One impact of a neutral 5 eV F atom on pristine (100) facet of TiN (incident along the normal, aimed at a point 0.1 Å from the highest Ti atom, on a line that passes 0.10 Å from Ti 0.2 Å below the top and 0.10 Å from N 2.2 Å below the top, slab at 0 K, at the moment of the greatest force on the projectile) was studied in PBEsol on r2SCAN geometries (remark: not checked against measurements; one trajectory, not a mean), where its potential energy relative to the slab at rest and the projectile at infinity equals 3.46 eV.
A surface O atom (bonded to Si, and to Sb of the adsorbate; 0.4 Å below the adsorbate-free surface's top heavy atom) beside the adsorbed product of the step O-Sb(NMe2)2* + H2O → O-Sb(NMe2)(OH)* + HNMe2 (earlier: Sb(NMe2)3 binds at O-H and loses NMe2 as HNMe2) on (101) surface of α-cristobalite SiO<sub>2</sub> with a single-silanol density of 4.9 nm⁻² (coverage 0.61 × 10¹⁴ cm⁻²) was studied in PBEsol ΔSCF on r2SCAN+rVV10 geometries (remark: its lab check passed, but had no case like this; the product may have lower forms; less sure, as electrons probably drifted into a level that the hole pulls down), where its O 1s core-level binding energy (CLBE, from the surface's pre-adsorption vacuum level, aligned to one measured peak) equals 537.26 eV and its ΔE<sub>B</sub>(O 1s) relative to the substrate line equals -0.68 eV.